DFT results

glassy Sn8As18Sb11Se63; r2SCAN+rVV10 (remark: a learned potential made the glass); density 4.80 g/cm³
amorphous In64Zn36 oxide; r2SCAN+rVV10 (remark: a learned potential made the glass); harmonic heat capacity (500 K) 0.449 J/(g K); harmonic heat capacity (600 K) 0.461 J/(g K)